According to HSE06+D3(BJ), TeSe₂ (#5) (remark: without LO-TO splitting) has a highest Γ-point phonon frequency of 213 cm^-1.